* In6P4SbAs in Cm: GFN1-xTB (tight binding) (remark: without LO-TO splitting) maximum zone-center phonon frequency (no LO-TO splitting) 342 cm-1
* CuAsSe in Pnma: GGA-PBEsol softest optical mode frequency at q = 0 (negative if unstable) 35.78 cm-1, lattice thermal conductivity at 300 K, averaged over x, y and z 7.075 W/(m·K), average κL at 300 K (isotopically pure) 7.151 W/(m·K)
* Cs3TlF4 in R3m, biaxially strained by -2% in the (0001) plane: GW (G0W0 from r2SCAN) calculated minimum direct band gap 7.231 eV
* Ba2SCl2 in P-3m1: r2SCAN+D3(BJ) softest optical mode frequency at q = 0 (negative if unstable) 65.15 cm-1
* NaLa2CsTe4 in P2/m, using the NaLa2TlTe4 cell parameters: r²SCAN softest optical mode frequency at q = 0 (negative if unstable) 36.87 cm-1
* Cu3Au-type Pt3Cd, using the Pt3In cell parameters: HSE softest optical mode frequency at q = 0 (negative if unstable) 112.5 cm-1
* Pd6Ge2Si in P-6: GGA-PBEsol mean density of states in a window of roughly ±0.2 eV centred on EF 0.207 states/eV per atom
* Y3SnC in Pm-3m: PET-OMAD-S (machine-learned potential) Voigt–Reuss–Hill shear modulus 66.01 GPa, Young's modulus (Voigt–Reuss–Hill average) 157.3 GPa, elastic tensor component C11 190.0 GPa, elastic tensor component C12 32.47 GPa, elastic tensor component C44 58.64 GPa, ν_VRH 0.192
* B4P2AsSb in Pmm2, at p = 15 GPa: GLLB-SC calculated minimum direct band gap 1.054 eV
* Rb2Na2ZrS3Se in P1, using the Cs2Na2ZrS3Se cell parameters: r²SCAN average nearest-neighbor distance 2.728 Å, average Rb-site bond length (first coordination sphere) 3.816 Å
* CdBi2HfO6 in R3: TPSSh average volume per atom 14.7 A^3/atom
* ordered SrTe0.25Se0.75 in P4/mmm: r²SCAN (remark: without LO-TO splitting) maximum zone-center phonon frequency (no LO-TO splitting) 164 cm-1
* Y4SnN2S in P-6m2: PET-MAD-S 1.6 (machine-learned potential) (remark: without LO-TO splitting) maximum zone-center phonon frequency (no LO-TO splitting) 391 cm-1
* K2InH5 in P4/mmm: HSE average volume per atom 18.1 A^3/atom
* ScZrCuZn in P4mm, using the ScZrAuZn cell parameters: PBEsol+SOC mean density of states in a window of roughly ±0.2 eV centred on EF 1.272 states/eV per atom
* NaBr in P42/mnm: GGA-PBEsol calculated minimum direct band gap 4.159 eV; vs experimental value: NaBr (rock-salt, Fm-3m): band gap = 7.5 eV (approximate)